When Cu on Zn's site next to N on O's site in wurtzite ZnO in P63mc (charge -1, spin 1/2, about C3v symmetry, nucleus: Zn with 4 O at 1.95 to 1.98 Å, 3.25 Å from the atom with the most spin, mean of 3 alike) is calculated with r2SCAN on HSE06 geometries, the ⁶⁷Zn quadrupolar coupling constant C$_{Q}$ is -2.54 MHz and the net spin within the atom's Voronoi cell is 0.003 electrons.

When a Ga atom (neighbours O at 1.82, 1.85 and 1.86 Å; H at 1.65 Å; nearest metal Ga at 3.01 Å; 1.65 Å from the defect) at an O vacancy holding one H (charge +1; as H on metal; the missing O was bonded to 1 Ga and 2 Zn; nearest metals Ga at 1.9 Å, Zn at 1.9 Å, Zn at 2.5 Å, Ga at 3.3 Å and Zn at 3.4 Å) in In-Ga-Zn oxide (amorphous, 1:1:2 metal atomic ratio) is calculated with LAK ΔSCF on r2SCAN geometries (remark: not checked against measurements; a learned potential made the glass; without the cell's charged background, about 0.2 eV higher per unit of positive charge), the gallium 2p core-level binding energy minus its mean value in the film without defects is 0.37 eV.

When a hydroxyl's O at interstitial H (charge +1) in melt-quenched amorphous InGaZnO$_{4}$ (quench rate 270 K/ps) is calculated with r2SCAN with a full core hole (remark: such values missed their lab check; a learned potential made the glass; some sites include a lasting rearrangement of the glass), the O K-edge XAS centroid shift versus the same atom in the defect-free cell, averaged over 6 sites with 1 In, 1 Ga and 1 Zn neighbours is 1.14 eV and the shift in the centre of gravity of the O K-edge absorption with respect to the same atom in the absence of the defect, mean across the 6 sites with 1 In and 2 Zn bonded neighbours is 0.81 eV.

We ran HSE06 on r2SCAN geometries on an O atom (bonded to 3 In and 1 Zn at 2.08 to 2.27 Å) in amorphous In-Ga-Zn oxide (In:Ga:Zn = 4:1:1) (defect-free, quenched sample 5) (remark: such values missed their lab check; a learned potential made the glass) and found that its ¹⁷O QCC (C_Q) is -2.23 MHz.

We ran r2SCAN with HSE06 band edges on an Ir atom occupying a Mg lattice site (Ir$_{Mg}$) in MgZnO$_{2}$ (magnesium zinc oxide) in Pmc2$_{1}$, orthorhombic (ordered phase of the alloy, optimal growth conditions for incorporation, chemical potentials of 0 eV (Ir) and -4.52 eV (Mg) relative to their elemental references) (remark: the host itself is unstable; the chemical potentials are unsure; not checked against measurements) and found that its formation energy in the +2 charge state with the Fermi level at the valence band maximum is -0.72 eV, its formation energy in the +1 charge state with the Fermi level at the valence band maximum is 1.00 eV, its formation energy in the 0 charge state with the Fermi level at the valence band maximum is 3.66 eV, its formation energy in the -1 charge state with the Fermi level at the valence band maximum is 7.38 eV and its energy of defect formation with the Fermi level at the gap centre is 2.93 eV.

When ZrI$_{3}$ adsorbate on D0₂₃-type ZrAl$_{3}$(110), Al termination is calculated with detailed balance with unit sticking on optB88-vdW//rev-vdW-DF2 (remark: the same calculation in rev-vdW-DF2 missed its lab check on binding energies), the common logarithm of the desorption rate coefficient k$_{des}$ in s⁻¹ at 200 °C is -17.4, the common logarithm of the desorption rate coefficient k$_{des}$ in s⁻¹ at 300 °C is -11.3 and the common logarithm of the desorption rate coefficient k$_{des}$ in s⁻¹ at 400 °C is -7.1.

When CH$_{3}$C* → CH$_{2}$C* + H* on the Ni/Si-terminated NiSi(010) surface (lattice parameters b < a < c) is calculated with harmonic transition-state theory on rev-vdW-DF2 (remark: this method missed its lab check on barriers), the lg(k$_{fwd}$/s⁻¹) at 200 °C is 7.7, the lg(k$_{fwd}$/s⁻¹) at 300 °C is 8.5, the lg(k$_{fwd}$/s⁻¹) at 400 °C is 9.1 and the common logarithm of the rate constant of the back reaction in s⁻¹ per site, at 300 °C and unit coverages is 6.6.

When a surface O atom (bonded to 2 Hf, and to Ta of the adsorbate; 0.6 Å below the adsorbate-free surface's top heavy atom) beside the adsorbed product of the step O-Ta(NMe2)4* + H2O → O-Ta(NMe2)3(OH)* + HNMe2 (earlier: Ta(NMe2)5 binds at O-H and loses NMe2 as HNMe2) on hydroxylated monoclinic HfO2(-111), with 2.3 terminal OH and 2.3 bridging OH per nm² (coverage 0.76 per nm²) is calculated with PBEsol ΔSCF on r2SCAN+rVV10 geometries (remark: its lab check passed, but had no case like this; the product may have lower forms), the O 1s core ionization energy (relative to the vacuum level of the surface with no adsorbate, calibrated using one experimental peak) is 535.27 eV and the O 1s core-level shift with respect to the substrate line is -0.08 eV.